Calculated properties

Q: What does r2SCAN+rVV10//rev-vdW-DF2 give for the loss of one O atom from adsorbed WOF4 to the W(110) surface, leaving WF4* and O* (remark: the same calculation in rev-vdW-DF2 missed its lab check)?
A: The barrier height from the adsorbed reactant to the transition state is 0.08 eV and the apparent activation energy relative to the gas-phase reactant is -3.31 eV.

Q: What does r2SCAN+rVV10//rev-vdW-DF2 give for cyclo[C(C(CH2)2)CH(O)CHC(C)CHCH](ads) → cyclo[C(C(CH)(CH2))CH(O)CHC(C)CHCH](ads) + H(ads) on Ru(0001) (remark: the same calculation in rev-vdW-DF2 missed its lab check)?
A: The barrier height from the adsorbed reactant to the transition state is 0.97 eV.